Task: estimate the r²SCAN+rVV10 result for polar o-ZrO2 with 6.25% of the cations replaced by Ce ((111)-oriented film, ε = -2% (biaxial), one Zr30Ce2O64 special quasirandom structure, monodomain, x1 along the long cell axis, x3 along P referenced to fluorite) (remark: not checked against measurements).
Answer: C11 407 GPa, C22 394 GPa, C33 370 GPa, C23 135 GPa, C13 133 GPa and C12 173 GPa

Q: What does r²SCAN + transition-state theory give for oxygen vacancy in amorphous In–Ga–Zn–O (In:Ga:Zn = 4:2:3) (remark: a learned potential made the glass; not checked against measurements)?
A: The standard deviation among samples of the activation energy of the defect diffusivity D, charge +2, 100 to 400 °C is 0.15 eV.

Q: What does r²SCAN+rVV10 give for the etch step PF3(g) → F (on 1 Ge) + PF2 (on 1 Ge) (PF3 breaking its P-F bond) on pristine Ge(100) in the p(2×2) asymmetric-dimer structure (simulation box with 1.28 nm² in-plane area) (remark: not checked against measurements; a higher saddle may lie on the way)?
A: The E_act (adsorbed reactants → TS) is 0.60 eV, the E(TS) − E(separated reactants) is -0.18 eV and the E_a,rev is 0.41 eV.

Q: What does optB86b-vdW on r²SCAN geometries give for interstitial Mn in TiN [Fm-3m] (remark: not checked against measurements)?
A: The E_sol(Mn) vs. bulk Mn is 6.59 eV.

Task: estimate the r²SCAN+rVV10 result for the polar Pca2₁ phase of HfO2 with 6.25 cat.% Al and 6.25 cat.% Nb (mechanically free, single Hf28Al2Nb2O64 SQS, monodomain, long axis as 1, polarization as 3, sign of P taken from the fluorite reference) (remark: not checked against measurements).
Answer: piezoelectric stress constant e33 -1.57 C/m², piezoelectric stress constant e31 -2.43 C/m², piezoelectric stress constant e32 -1.72 C/m², piezoelectric stress constant e15 -0.41 C/m² and piezoelectric stress constant e24 0.68 C/m²

Q: What does DFT-r2SCAN give for interstitial O in a stack of amorphous Al2O3 between TiN(001) electrodes (7.4 Å from the electrode's outer plane at interface 1, in the amorphous Al2O3, 8.6×10¹³ per cm²) (remark: one site in one model; includes another atom's leaving its site; includes a wider rearrangement of the stack; a lone defect's would differ; only one void was searched; not checked against measurements)?
A: The E_f at the electrode's E_F (O2 molecule reference) is -5.63 eV.

Q: What does rev-vdW-DF2 give for the splitting of cyclo[CH2CH2CH2CH2CH2CH2CHCH] into cyclo[CH2CH2CH2CHCH2CH2CHCH] and atomic hydrogen on silicon-terminated PtSi(011) (all species adsorbed, axes b < a < c) (remark: this method missed its lab check)?
A: The activation barrier relative to the adsorbed reactant is 2.27 eV and the TS energy vs. gas-phase reactant is 0.39 eV.

Task: estimate the DFT-r2SCAN result for an O atom (neighbours Zn at 1.85 Å (which has 3 O), Ga at 1.89 Å (4 O), In at 2.12 Å (3 O); 2.71 Å from the defect) at an O vacancy holding one H (charge +1; as H on metal; the missing O was bonded to 2 In and 1 Zn; nearest metals In at 2.1 Å, Zn at 2.5 Å, In at 2.6 Å, Zn at 2.9 Å and Zn at 3.7 Å) in amorphous InGaZnO4 of low density (4.75 g/cm³) (remark: such values missed their lab check; a learned potential made the glass).
Answer: ¹⁷O C_Q 4.70 MHz and η_Q 0.81

Q: What does r²SCAN+rVV10//rev-vdW-DF2 give for the reaction Al(CH3)2Cl* + RuF5* → Al(CH3)2ClF* + RuF4* on the Al-terminated RuAl(100) surface (remark: this method puts whole depositions too far uphill)?
A: The ΔE_rxn (species adsorbed separately) is -2.06 eV.

Task: estimate the HSE06-D3(BJ)//r²SCAN+rVV10 result for an inhibitor layer of dichlorodimethylsilane (bound by SiMe2Cl2 + H* → SiC2H6Cl* + HCl) on amorphous Al2O3 with 7.2 OH/nm² (1.11 nm² of surface per supercell) (remark: r2SCAN+rVV10 missed its lab check on layers' densities and losses; one patch of a glass that a learned potential made; the slab has a lower form).
Answer: coverage-dependent reaction energy per added molecule (0 to 0.9 molecules per nm²) -0.80 eV, coverage-dependent reaction energy per added molecule (0.9 to 1.8 molecules per nm²) -0.85 eV, coverage-dependent reaction energy per added molecule (1.8 to 2.7 molecules per nm²) -0.54 eV, coverage-dependent reaction energy per added molecule (2.7 to 3.6 molecules per nm²) 0.01 eV and coverage-dependent reaction energy per added molecule (3.6 to 4.5 molecules per nm²) 2.39 eV

Task: estimate the r²SCAN on r²SCAN+rVV10 geometries result for an O atom (in Cl2MoO; bonded to Mo, and to Ru of the surface) of the adsorbed product of the step MoO2Cl2 → MoOCl2* + O* on clean Ru(0001) (0.99 nm⁻² coverage) (remark: the product may have lower forms).
Answer: Bader charge on O in the ground state -0.87 e, Bader atomic charge q(O) in the core-hole final state, hole charge counted -0.64 e and adsorbate's uptake of Bader electrons in response to core ionisation (overstates the charge transfer) 0.88

Q: What does DFT (LDA) give for an antiparallel bilayer of SnS2 sliding from AbC AcB to AbC BaC stacking (at +4% biaxial strain, sites lettered from the bottom, anions in capitals) (remark: not checked against measurements)?
A: The fixed lattice constant (a = (1 + ε)a_monolayer at the applied strain ε) is 3.764 angstrom, the change in the electrostatic potential discontinuity, top-side minus bottom-side vacuum is -107.7 mV, the switchable P_2D (half the absolute change in vertical dipole per area) is 0.477 pC/m, the sliding energy barrier is 31.50 meV per unit cell, the interlayer slip barrier per unit interface area is 2.567 meV/Å² and the peak shear stress between the layers is 606 MPa.

Q: What does PBEsol ΔSCF on HSE06 geometries give for the mean line of the regular Al atoms inside the amorphous Al2O3 in a stack of a-Al2O3/bixbyite In2O3(001) (remark: one small model of the interface)?
A: The core-level Al 2p binding energy (from the valence band maximum of bixbyite In2O3, calibrated to one measured line) is 72.75 eV.

Q: What does PBEsol ΔSCF on r²SCAN+rVV10 geometries give for a Si atom (bonded to 2 H, and to O of the surface) of intact adsorbed SiH2 on amorphous SiO2 with 4.1 OH groups/nm² (0.69 nm⁻² coverage) (remark: its lab check passed, but had no case like this; one small patch, and a learned potential made the glass; the surface is metastable, as it has a lower form; at best metastable, as a reacted form is lower)?
A: The binding energy E_b of the silicon 2p3/2 level with respect to the vacuum level of the surface without adsorbates (calibrated to one measured line) is 106.19 eV and the ΔBE(Si 2p3/2) vs. the substrate peak is -2.39 eV.

Q: What does optB88-vdW//rev-vdW-DF2 give for the elementary step SiCl3* → SiCl2* + Cl* on the Si-terminated (210) surface of TiSi (cell with b < c < a) (remark: the same calculation in rev-vdW-DF2 missed its lab check)?
A: The activation barrier relative to the adsorbed reactant is 0.10 eV.

Task: estimate the spin-polarized r²SCAN+rVV10 on geometries relaxed without spin result for a tetragonal BaTiO3(001) thin film (space group P4mm) with silver (001) top and bottom electrodes shorted together (17 cation planes thick, ending in TiO2, fcc Ag strained to fit the film, abrupt single-domain model) (remark: the same calculation in r2SCAN+rVV10 missed its lab check; sensitive to the k-mesh; sensitive to spin; carriers spilled into the film in r2SCAN+rVV10, so barriers and fields reflect a pinned band edge, not the interface; includes any change in the interface's bonding).
Answer: electron barrier change ΔΦ_n upon polarization switching (away from the electrode minus toward it) -0.01 eV